Computed values

When the gas-phase reaction ZnMe(OPh) → ZnMe + OPh is calculated with PBE0-D3(BJ) (remark: not checked against measurements), the reaction enthalpy for bond cleavage at 298 K is 297.6 kJ mol⁻¹ and the reaction entropy at a temperature of 298 K and a pressure of 1 bar is 154 J/(mol K). We ran DFT (r2SCAN) on an O atom (bonded to 2 In and 2 Zn; 3.18 Å from the defect) at an O vacancy holding one H (charge -1; as H on metal; the missing O was bonded to 3 In and 1 Zn; nearest metals In at 1.7 Å, Zn at 2.0 Å, Zn at 2.2 Å, Zn at 2.7 Å and Zn at 3.0 Å) in amorphous InZnO_x (In/Zn = 1/3) (remark: such values missed their lab check; a learned potential made the glass; it may ionize in a larger cell; metals trap two of the electrons, and in HSE06 such forms are almost never as stable as charge +1) and found that its ¹⁷O quadrupolar coupling constant C_Q is 3.04 MHz and its quadrupolar asymmetry parameter η_Q is 0.37. We ran r2SCAN ΔSCF on r2SCAN+rVV10 geometries on a surface O atom (bonded to 3 Zn, and to Hf of the adsorbate; 1.1 Å below the adsorbate-free surface's top heavy atom; one of 2 alike) beside the adsorbed product of the step Hf(NMe2)3* → Hf(NMe2)2* + NMe2* (earlier: Hf(NMe2)4 dissociates at its bond to NMe2) on unfunctionalized (101̄0) face of ZnO in the wurtzite structure (surface concentration Γ = 0.75 nm⁻²) (remark: its lab check passed, but had no case like this; the product may have lower forms) and found that its O 1s BE (vs. E_vac of the adsorbate-free surface, one-point calibration to experiment) is 535.54 eV, its binding energy offset of the oxygen 1s photoemission peak from the substrate's own peak is 0.07 eV, its initial-state contribution to the substrate-referenced oxygen 1s binding-energy shift is -0.04 eV and its O 1s core-level shift from the substrate line (final-state part only) is 0.11 eV. We ran r2SCAN with semicore states on an O atom (bonded to 2 Ga and 1 Zn at 1.88 to 2.04 Å) in non-crystalline In–Ga–Zn oxide with [In]:[Ga]:[Zn] = 1:3:2 (defect-free quenched configuration #5) (remark: such values missed their lab check; a learned potential made the glass) and found that its ¹⁷O quadrupolar coupling constant C_Q is 3.15 MHz. We ran r2SCAN+rVV10 on the reaction Si-O + HCl → Si-Cl + H-O of one molecule with one Si-O bond in a-SiOC (9 at.% C, H-free, Si₄₂C₁₀O₆₄ supercell) (at one 1.65 Å bond picked for a low transition state, with the attacked Si bonded to 3 O and 1 C, and the leaving O to 2 Si at an angle of 92° to the bond, before the molecule comes) (remark: the glass is a bond-switching model) and found that its partial charge of the attacked silicon from Bader analysis is 3.14 e and its net Bader charge on the departing O is -1.60 e. We ran HSE06 ΔSCF on r2SCAN geometries on a V_Si-Te_Si pair in Si (charge -2, atom: Te with 6 Si at 2.86 Å, part of the defect) (remark: such values missed their lab check, which had only other elements; one k-point can split like atoms by about 0.3 eV) and found that its Te 3d core-level binding energy shift relative to substitutional Te on the Si site in charge state +2 is -1.97 eV. We ran HSE06 on r2SCAN geometries on an In atom (neighbours O at 2.11, 2.15, 2.18, 2.20 and 2.21 Å; nearest metal In at 3.13 Å; 2.14 Å from the defect) at an O vacancy (charge +1; the missing O was bonded to 3 In and 1 Ga; nearest metals In at 1.9 Å, In at 2.1 Å, Ga at 2.2 Å, In at 2.7 Å and Ga at 3.3 Å) in amorphous InGaO_x (In/Ga = 2/1) (remark: a learned potential made the glass; this form is never the stable one in HSE06) and found that its s-like net spin within the atom's PAW radius is 0.032 electrons, its p-orbital spin population in the atom's PAW sphere is 0.031 electrons and its atomic d spin population ρ_d within the PAW radius is 0.014 electrons. We ran r2SCAN+rVV10 on HF on the clean (001) surface of tetragonal β-Mo₂N-type W₂N (coverage 0.68 per nm², reacted: split into F (on W) and H (on W), 1 F-H bond opened) (remark: this method missed its lab check; the surface is metastable, as it has a lower form; other products may be lower) and found that its reactive chemisorption energy, gas-phase reference (negative = exothermic) is -2.70 eV. When Mo substituting for Ru at an intrinsic stacking fault (ISF) on (111) in Ru (Fm3̄m) is calculated with r2SCAN (VASP) (remark: not checked against measurements), the segregation energy at the site closest to the fault plane (negative = bound) is -0.012 eV and the segregation energy at the lowest-energy site near the fault (negative = bound) is -0.013 eV. When SiH2N(CH3)2 adsorbed on Si-terminated tetragonal MoSi2(112) is calculated with RPBE//rev-vdW-DF2 (remark: the same calculation in rev-vdW-DF2 missed its lab check), the reaction energy of formation from gaseous CH₄, NH₃, SiH₄ and H₂ is 1.45 eV. We ran r2SCAN-D4//ωB97X-D3(BJ) on the gas-phase dissociative electron attachment e⁻ + Te(SiMe3)F → Te(SiMe3) + F⁻ (remark: not checked against measurements) and found that its reaction threshold energy from thermochemistry at 0 K is 0.11 eV. We ran PBEsol on r2SCAN+rVV10 geometries on a zero-bias MIM junction of FE Hf₀.₅Zr₀.₅O₂(001) (Pca2_1) with W(110) on both sides (8-cation-layer monodomain film, cation-ordered, sharp interfaces, bcc W electrodes strained to the film lattice, 1/2 excess N per terminal cation at the top interface, P referenced to cubic fluorite and directed away from the top electrode) (remark: not checked against measurements; includes any change in the interface's reconstruction) and found that its nitrogen addition energy measured from the stoichiometric interface, with an uncorrected N₂ reference at 0 K is -2.10 eV per N added. When a V_O-V_O pair in baddeleyite (ZrO₂) (charge -1, spin 1/2, on the O site with 4 Zr at a mean 2.21 Å and the O site with 4 Zr at a mean 2.21 Å, about Ci symmetry, nucleus: Zr with 5 O at 2.06 to 2.26 Å, with the most spin, mean of 2 alike) is calculated with PBEsol on HSE06 geometries (remark: not checked against measurements; the sign means little, as η is near 1), the C_Q(⁹¹Zr) is -25.6 MHz. When Si on Al's site in YAl3N4 (Cm) (an ordered alloy, on the 2a site with 4 N neighbours at a mean 1.96 Å) is calculated with DD-RSH-CAM (remark: this method missed its lab check), the (+/-) thermodynamic transition level above the valence band edge is 4.11 eV and the (+/-) thermodynamic transition level below the conduction band edge is 0.16 eV. When the aqueous conversion of [Mn(H2O)6]²⁺ (octahedral, sextet) to [Mn(H2O)5]²⁺ (trigonal bipyramidal, sextet) (reaction balanced with liquid water) is calculated with LC-ωPBE-D3(BJ)/SMD//B3LYP-D4 with no outer waters (remark: not checked against measurements), the standard Gibbs energy change at 25 °C is 13.6 kJ mol⁻¹. When the band of the Si-O stretch of O bonded to Hf and Si (mixed with the symmetric Hf-O stretch of O bonded to Hf and Si; motion of the slab's own bonds; the higher in wavenumber of 2 such; one mode per cell) at the reacting site before the step O-H* + (O)2HfCl2* → (O)3HfCl* + HCl (earlier: HfCl4 binds at O-H and loses Cl as HCl, then the grafted group loses Cl as HCl to another O-H) on a-SiO₂ with 4.1 surface OH sites per nm² (1.5 nm² per periodic cell) is calculated with r2SCAN+rVV10 (remark: not checked against measurements; one small patch, and a learned potential made the glass), the infrared intensity per cell for polarization perpendicular to the surface is 410 km/mol. We ran ωB97X-D3(BJ) on gaseous Me2SO2⁺ (doublet, cation of: dimethyl sulfone) and found that its min. Hirshfeld spin on one O atom is -0.01 and its highest Hirshfeld atomic spin density on any O atom is 0.80. When the initially bare AlN(101̄0) surface at HBr coverage of 6.5 nm⁻² (0.93 nm² slab cell) is calculated with r2SCAN+rVV10, the mean Bader charge of added Br bonded to 1 Al is -0.79 e and the average Br-Al distance for added Br with 1 bonded Al neighbors is 2.292 angstrom. We ran HISS + one-dimensional multiphonon theory with HSE06 coupling on a Sr_Hf center in baddeleyite-type HfO₂ (net spin moment: 0 μB for charge 0, 1 μB for charge -1, metastable defect configuration for charge 0) (remark: one charge is never the lowest (negative U); the host also self-traps holes; other routes probably dominate; such values missed their lab check badly, and real capture can be far faster) and found that its hole-capture cross section of the -1 charge state at 300 K, direct multiphonon process is 1.2e-18 cm². When an O atom (bonded to 4 In; 2.77 Å from the defect) at interstitial H (charge +1; as a hydroxyl; nearest metals In at 2.6 Å, In at 2.7 Å, In at 2.8 Å, In at 2.9 Å and In at 3.1 Å) in am-In₂O₃ is calculated with HSE06 on r2SCAN geometries (remark: such values missed their lab check; a learned potential made the glass), the ¹⁷O quadrupolar coupling constant C_Q is 1.83 MHz. We ran rev-vdW-DF2 on the reaction CCH₂CH₂CHCCH₂CHC* + O* → CCH₂CH₂CCCH₂CHC* + OH* on the Ir(211) surface (remark: not checked against measurements) and found that its reaction energy relative to isolated adsorbed species, without coadsorbate interactions is -0.34 eV. When O on P's site in zinc-blende GaP (F-43m) (net spin 0 μB at charge +1 and 1 μB at charge 0) is calculated with DD-r2SCAN (remark: this level is far from its measurements; such barriers missed their lab check, and real ones can be far lower), the hole capture barrier E_b (classical, CCD, initial charge state q = 0) is 0.57 eV and the Marcus barrier for hole capture in charge state 0 is 0.59 eV. We ran DFT (r2SCAN) on C_O accompanied by added F near the interface of an a-SiO₂ layer on a-InGaZnO₄ (model #2) (at a depth of 6.6 Å in amorphous InGaZnO₄ from interface 1) (remark: one site in one model; includes a wider rearrangement of the stack; an unsure charge correction; not checked against measurements) and found that its binding energy (positive if bound) relative to interstitial F 7.0 Å into the amorphous InGaZnO₄, Fermi level at the VBM of amorphous InGaZnO₄ is 0.02 eV, its E_b (positive if bound) vs. interstitial F 7.0 Å into amorphous InGaZnO₄, E_F at mid-gap of amorphous InGaZnO₄ is 0.57 eV and its E_bind (> 0 if bound) relative to interstitial F 7.0 Å into amorphous InGaZnO₄, E_F at CBM (a-InGaZnO₄) is 0.57 eV. We ran RPBE//rev-vdW-DF2 on the reaction AlH(N(CH3)2)2* → AlH(N(CH3)2)* + N(CH3)2* on Al/Co-terminated CoAl(110) (remark: this method puts whole depositions too far uphill) and found that its reaction energy relative to isolated adsorbed species, without coadsorbate interactions is 0.06 eV.